We ran HSE06 hybrid DFT on β-NaFeO2-type SnMgN2 and found that its volume is 13.8 Å³ per atom.
We ran HSE06 hybrid DFT on Sc4AsTe2Se2 (space group No. 12) and found that its formation energy is -1.56 eV per atom.
We ran rev-vdW-DF2 on HfZrIBr3Cl2 (space group P1) (remark: doubtful) and found that its density of states within about 0.4 eV of the Fermi level is 0.566 states/eV per atom and its energy of mixing from HfZrI4Cl2 and HfZrBr4Cl2 in the C2 structure is 0.951 meV/atom.
When a 2D sheet of ZnCaAsCl (space group No. 166) (2-layer stack) is calculated with HSE06+D3, the calculated band gap is 1.80 eV.
We ran DFT-LDA on a neutral Al vacancy (site 1 of 7) in Al7Ni4Co3 (space group No. 6) (28 atoms per supercell, pure elements as reference) (remark: doubtful: it includes the strain energy of another functional's geometry) and found that its formation energy is 3.40 eV.
When a Sn dopant on a Ga site in Ga3Zn3Hf (space group No. 166) (1 out of 12) is calculated with r2SCAN meta-GGA, the substitution energy is 0.41 eV.
When a neutral P antisite on the Ga site (site 3 of 3) in Ga5InP6 (space group No. 25) (calculated in a cell of 24 atoms) is calculated with DFT-LDA, the calculated gap between filled and empty levels is 0.000 eV.
When a Be dopant on a S site in GaS (space group No. 166) (1 out of 14) is calculated with HSE06+D3, the lattice constant a is 3.570 Å, the lattice constant c is 23.92 Å, the mean distance from the doped site to its 3 nearest neighbours is 2.175 Å and the change in volume per atom is 0.350 %.
We ran PET-OMat-S (machine-learned potential) on ZnHgMg2Se4 (space group No. 121) and found that its bulk modulus is 47 GPa.
When FePTe(001) surface (space group No. 14) (11.0 Å slab) is calculated with r2SCAN meta-GGA, the surface energy is 1.12 J/m².
When a Mg dopant on an Ag site in Zn4Cu5Ag (space group No. 123) (1 out of 4) is calculated with r2SCAN meta-GGA, the density of states within about 0.4 eV of the Fermi level is 0.239 states/eV per atom.
We ran DFT (PBEsol) on a thin (100)-oriented layer of Al3MoTi2 (thickness ≈ 8 Å, indices referred to the ordered cell, Ge substituted for the outermost Al) and found that its mean distance to the nearest neighbour is 2.630 Å, its height between the outermost atoms is 6.174 Å and its distance from a replaced site to the nearest atom of the rest of the film is 2.674 Å.
When Zn2Ni3La (space group No. 63) is calculated with DFT (PBEsol), the lowest optical phonon at the zone centre (negative if imaginary) is 62.94 cm⁻¹.
We ran r2SCAN meta-GGA on a neutral Ca vacancy in CaPt3P (space group C2/m) (30-atom cell) and found that its mean outward shift of the defect site's first shell of neighbours is -0.029 Å and its largest shift of a host atom is 0.151 Å.
We ran SevenNet-l3i5 (machine-learned potential) on a neutral Si vacancy in Fe2ThSi2 (space group No. 139) (25 atoms per supercell, pure elements as reference) and found that its formation energy is 3.22 eV.
When NbRhNi8Al2 (space group P4/mmm) is calculated with SG4, the density of states within about 0.4 eV of the Fermi level is 0.917 states/eV per atom.
When RhTi2(110) surface (space group No. 139) (6.4 Å slab) is calculated with HSE06 hybrid DFT, the density of states within about 0.2 eV of the Fermi level is 0.885 states/eV per atom.
We ran Hartree-Fock on a Sb dopant on a Te site (site 1 of 3) in CdMgSTe (space group No. 156) (1 out of 12) (remark: doubtful: a missing or small moment may come from starting with too little spin, or none) and found that its net spin moment of the cell is 0.000 μB and its largest spin moment on one atom is 0.000 μB.
We ran DFT-LDA on Mo4WSe10 (space group No. 8) (remark: doubtful: it includes the strain energy of another functional's geometry) and found that its formation energy is -0.65 eV per atom.
We ran DFT (PBEsol) on a neutral Nb antisite on the Sc site in Pd6NbSc (space group No. 123) (calculated in a cell of 32 atoms) and found that its density of states within about 0.4 eV of the Fermi level is 0.747 states/eV per atom.
When a neutral B vacancy (site 1 of 2) in Ga2BP3 (space group P3m1) (48-atom cell, from the pure elements) is calculated with DFT-LDA (remark: doubtful: it includes the strain energy of another functional's geometry), the formation energy is 1.41 eV.
When the (110) surface of chalcopyrite GaAlAs2 (space group I-42d) (6.0 Å film) is calculated with DFT-LDA (remark: doubtful: it includes the strain energy of another functional's geometry), the surface energy is 0.94 J/m².
We ran r²SCAN+D3(BJ)-ATM on a Sn dopant on a Bi site in Ba2SrNBi (space group No. 10) (1 out of 6) (remark: doubtful) and found that its net spin moment of the cell is 0.250 μB and its largest spin moment on one atom is 0.051 μB.
We ran DFT (PBEsol) on the (100) surface of NaNpCO5 (space group Pmn21) (9.7 Å film) and found that its ionization energy is 2.87 eV.